crystal & space group & case & functional & result \\
\hline
CuAlTe2 & P-42m & - & r2SCAN+rVV10 & net magnetic moment μ 0.00 μ_B/atom \\
monoclinic Hg$_{2}$ScIn$_{3}$Sn$_{2}$S$_{12}$ & C2/m, No. 12 & (112)-oriented surface & r2SCAN+rVV10 & γ$_{surf}$ 0.46 J/m2 \\